Computed values

[ωB97X-D3(BJ)] gaseous Ti(OMe)4(NHMe2)⁻, doublet, anion of: (dimethylamine)tetramethoxotitanium: highest Hirshfeld spin population on one methoxo ligand = 0.04, Hirshfeld spin population on the dimethylamine ligand = 0.02